Computed values

At the r²SCAN+U level, BiCrNbO6 (Cmm2, orthorhombic) shows a hole mass (along b) of 0.69 m_e, a hole mass (along c) of 2.3 m_e and a hole mass (along a) of 7.6 m_e.

At the r²SCAN level, Lu3(SeO3)4F (P63) shows a hole mass (in the ab plane) of 12 m_e and a hole mass (along c) of 4.6 m_e.

At the r²SCAN+U level, Sr4NiO6 (R-3c, rhombohedral) shows a hole mass (in the ab plane) of 7.8 m_e and a hole mass (along c) of 4.3 m_e.

According to r²SCAN, Y2Au5F21 (P2/c, monoclinic) has a hole mass (at 6° from [10−1]) of 16 m_e and a hole mass (along b) of 28 m_e.

According to r²SCAN, NaGaTeO5 (C2/c, monoclinic) has a hole mass (at 9° from [101]) of 1.6 m_e, a hole mass (along b) of 3.0 m_e and a hole mass (at 3° from [10−1]) of 3.6 m_e.

According to r²SCAN+rVV10, CaGe3Cl8 (Cm) has a hole mass (along b) of 0.21 m_e and a hole mass (along c) of 2.8 m_e.

At the r²SCAN level, Y2CuInS4 (Cmcm, orthorhombic) shows a hole mass (along b) of 0.51 m_e, a hole mass (along a) of 0.57 m_e and a hole mass (along c) of 1.7 m_e.

At the r²SCAN+rVV10 level, NaPbAuS2 (P2/c, monoclinic) shows a hole mass (at 3° from [10−1]) of 0.42 m_e, a hole mass (at 8° from [101]) of 0.63 m_e and a hole mass (along b) of 0.76 m_e.

At the r²SCAN+U level, Ca2CrWO6 (P-1, triclinic) shows a hole mass (at 22° from [1−10]) of 2.1 m_e and a hole mass (at 22° from [011]) of 3.1 m_e.

At the r²SCAN level, Na3PaS4 (Cmmm, orthorhombic) shows a hole mass (along b) of 3.2 m_e, a hole mass (along c) of 3.4 m_e and a hole mass (along a) of 4.0 m_e.

At the r²SCAN+rVV10 level, C18H10O3S3 (P-1, triclinic) shows a hole mass (at 23° from [110]) of 2.7 m_e, a hole mass (at 25° from a) of 4.5 m_e and a hole mass (at 11° from [011]) of 12 m_e.

According to r²SCAN+rVV10, Tl2TbHoSe4 (P2/m, monoclinic) has a hole mass (normal to the ab plane) of 0.16 m_e, a hole mass (along b) of 0.44 m_e and a hole mass (along a) of 0.44 m_e.

At the r²SCAN+U+rVV10 level, KTlNiCl6 (P-31c, trigonal) shows a hole mass (in the ab plane) of 5.5 m_e.

According to r²SCAN, SrAgIO6 (P312) has a hole mass (in the ab plane) of 6.6 m_e.

At the r²SCAN+rVV10 level, Ba2LaInSe4 (P2/m) shows a hole mass (at 2° from the normal to the ab plane) of 0.28 m_e, a hole mass (along b) of 0.41 m_e and a hole mass (at 2° from a) of 0.73 m_e.

According to r²SCAN+rVV10, Cs3Na2Br5 (Immm) has a hole mass (along b) of 1.7 m_e, a hole mass (along a) of 4.4 m_e and a hole mass (along c) of 7.3 m_e.

According to r²SCAN, Zr3SiO8 (I-42m, tetragonal) has a hole mass (in the ab plane) of 3.0 m_e and a hole mass (along c) of 2.5 m_e.

At the r²SCAN level, NaCm(SO4)2 (P-1, triclinic) shows a hole mass (at 14° from c) of 4.8 m_e, a hole mass (at 14° from the normal to the ac plane) of 18 m_e and a hole mass (at 3° from a) of 30 m_e.

At the r²SCAN level, Ba3Al(BO3)3 (R-3, rhombohedral) shows a hole mass (in the ab plane) of 5.5 m_e and a hole mass (along c) of 7.3 m_e.

According to r²SCAN, YBi(AsO4)2 (I-4m2, tetragonal) has a hole mass (in the ab plane) of 0.51 m_e and a hole mass (along c) of 8.9 m_e.

At the r²SCAN+rVV10 level, Ca2YAgSe4 (P2/m) shows a hole mass (along b) of 0.34 m_e, a hole mass (along [101]) of 0.78 m_e and a hole mass (along [10−1]) of 5.4 m_e.

At the r²SCAN+rVV10 level, C16H14F2N2O2 (P-1, triclinic) shows a hole mass (at 3° from the normal to the bc plane) of 4.8 m_e, a hole mass (at 4° from b) of 10 m_e and a hole mass (at 3° from the normal to the ab plane) of 42 m_e.

At the r²SCAN+U level, BiCr3(BO3)4 (R32, rhombohedral) shows a hole mass (in the ab plane) of 1.7 m_e and a hole mass (along c) of 1.4 m_e.

According to r²SCAN+U, Zn2FeWO6 (P21/c) has a hole mass (along b) of 16 m_e, a hole mass (at 14° from the normal to the ab plane) of 30 m_e and a hole mass (at 14° from a) of 45 m_e.